At the GGA-PBEsol level, a (110)-oriented surface of yttrium tungsten carbide (YWC<sub>2</sub>) in Pnma (4.3 Å film) shows a D(E) averaged from about 0.2 eV below to about 0.2 eV above E<sub>F</sub> of 0.297 states/eV per atom.
At the r²SCAN level, titanium oxide (Ti<sub>6</sub>O) in Cmmm shows a D(E) averaged from about 0.2 eV below to about 0.2 eV above E<sub>F</sub> of 0.705 states/eV per atom.
According to r²SCAN+rVV10, a (010)-oriented surface of cobalt nickel silicide (CoNiSi<sub>2</sub>) in Pmc2<sub>1</sub> (11.5 Å film) has a D(E) averaged from about 0.2 eV below to about 0.2 eV above E<sub>F</sub> of 0.433 states/eV per atom.
At the optPBE-vdW level, zirconium aluminum nitride (Zr<sub>2</sub>AlN) in R-3m shows a D(E) averaged from about 0.2 eV below to about 0.2 eV above E<sub>F</sub> of 0.382 states/eV per atom and a mean Fermi velocity ⟨v<sub>F</sub>⟩ of 4.433 10⁵ m/s.
According to r²SCAN, the (100) surface of PtPb2 in I4/mcm (10.5 Å film) has a D(E) averaged from about 0.2 eV below to about 0.2 eV above E<sub>F</sub> of 0.580 states/eV per atom.
At the r²SCAN level, the intermetallic Nb<sub>4</sub>Ru<sub>5</sub>Co (100) surface in C2/m (13.3 Å film) shows a D(E) averaged from about 0.2 eV below to about 0.2 eV above E<sub>F</sub> of 0.665 states/eV per atom.
According to BEEF-vdW, the intermetallic MoCo<sub>8</sub> (101) surface in I4/mmm (12.7 Å film) (remark: doubtful) has a D(E) averaged from about 0.2 eV below to about 0.2 eV above E<sub>F</sub> of 1.282 states/eV per atom, a spin polarisation near the Fermi level of -56.33 % and a highest spin magnetic moment among all atomic sites of 1.643 μB.
At the r²SCAN level, the intermetallic Ag<sub>5</sub>Cu<sub>2</sub> (11-20) surface in R-3m (4.2 Å film) (remark: doubtful) shows a D(E) averaged from about 0.2 eV below to about 0.2 eV above E<sub>F</sub> of 0.248 states/eV per atom.
According to r²SCAN+SOC, the intermetallic Pd<sub>3</sub>ZnIn<sub>2</sub> (110) surface in P4/mmm (11.2 Å film) (remark: doubtful) has a D(E) averaged from about 0.2 eV below to about 0.2 eV above E<sub>F</sub> of 0.381 states/eV per atom.
According to HSE12, a (100)-oriented surface of lanthanum nickel arsenide (LaNiAs<sub>2</sub>) in P4/nmm (9.9 Å film) has a D(E) averaged from about 0.2 eV below to about 0.2 eV above E<sub>F</sub> of 0.341 states/eV per atom.
At the r²SCAN level, the intermetallic Sr<sub>4</sub>Mg<sub>3</sub>Al (110) surface in P4/mmm (8.6 Å film) (remark: doubtful) shows a D(E) averaged from about 0.2 eV below to about 0.2 eV above E<sub>F</sub> of 1.024 states/eV per atom.
According to HSE, the (11-20) surface of Zr3NbAl2C2 in P3m1 (6.5 Å film) has a D(E) averaged from about 0.2 eV below to about 0.2 eV above E<sub>F</sub> of 0.416 states/eV per atom.
At the optPBE-vdW level, the intermetallic TiIrZn<sub>2</sub> (110) surface in F-43m (12.9 Å film) (remark: doubtful: the cells may differ in a second way, such as a distortion that only some of them made, so their differences needn't come from the stated change) shows a D(E) averaged from about 0.2 eV below to about 0.2 eV above E<sub>F</sub> of 0.674 states/eV per atom.
According to r²SCAN, TbIr₂Ge₂ in P4/nmm has a D(E) averaged from about 0.2 eV below to about 0.2 eV above E<sub>F</sub> of 0.495 states/eV per atom, a spin polarisation near the Fermi level of -8.40 % and a highest spin magnetic moment among all atomic sites of 5.837 μB.
According to HSE, the (100) surface of Mg2Y2Cu in Ibam (6.4 Å film) has a D(E) averaged from about 0.2 eV below to about 0.2 eV above E<sub>F</sub> of 0.541 states/eV per atom.
According to GAM, a (010)-oriented surface of scandium hafnium nitride (Sc<sub>4</sub>HfN<sub>5</sub>) in Immm (8.9 Å film) has a D(E) averaged from about 0.2 eV below to about 0.2 eV above E<sub>F</sub> of 0.151 states/eV per atom.
At the r²SCAN level, the intermetallic Mn<sub>2</sub>Pd<sub>3</sub> (101) surface in I4/mmm (9.0 Å film) (remark: not the ground state) shows a D(E) averaged from about 0.2 eV below to about 0.2 eV above E<sub>F</sub> of 0.370 states/eV per atom, a spin polarisation near the Fermi level of -23.23 % and a highest spin magnetic moment among all atomic sites of 4.411 μB.
According to rev-vdW-DF2, the intermetallic Pt<sub>3</sub>Au<sub>2</sub>Cu<sub>4</sub> (100) surface in C2/m (8.0 Å film) has a D(E) averaged from about 0.2 eV below to about 0.2 eV above E<sub>F</sub> of 0.634 states/eV per atom.
According to rev-vdW-DF2, a two-dimensional structure of CuClI in C2/m (2 layers) has a D(E) averaged from about 0.2 eV below to about 0.2 eV above E<sub>F</sub> of 0.629 states/eV per atom.
According to SCAN+rVV10, the intermetallic Ag<sub>4</sub>Al<sub>3</sub> (11-20) surface in R3m (7.3 Å film) (remark: doubtful) has a D(E) averaged from about 0.2 eV below to about 0.2 eV above E<sub>F</sub> of 0.359 states/eV per atom.
At the GGA-PBEsol level, intermetallic ZrAgAl in I4mm shows a D(E) averaged from about 0.2 eV below to about 0.2 eV above E<sub>F</sub> of 0.492 states/eV per atom, a mean Fermi velocity ⟨v<sub>F</sub>⟩ of 4.367 10⁵ m/s, a Voigt–Reuss–Hill shear modulus of 55.29 GPa, a VRH Young's modulus of 143.1 GPa, a C11 of 164.4 GPa and a C12 of 88.92 GPa.
According to r²SCAN, the Hf<sub>4</sub>C<sub>2</sub>AsTe (11-20) surface in P-6m2 (5.1 Å film) has a D(E) averaged from about 0.2 eV below to about 0.2 eV above E<sub>F</sub> of 0.568 states/eV per atom.
At the LDA level, the Heusler NbNi<sub>2</sub>Sn (110) surface (13.0 Å film) shows a D(E) averaged from about 0.2 eV below to about 0.2 eV above E<sub>F</sub> of 0.608 states/eV per atom.
According to GGA-PBEsol, a (10-10)-oriented surface of barium iridium trioxide (BaIrO<sub>3</sub>) in P6<sub>3</sub>mc (19.8 Å film) has a D(E) averaged from about 0.2 eV below to about 0.2 eV above E<sub>F</sub> of 0.507 states/eV per atom.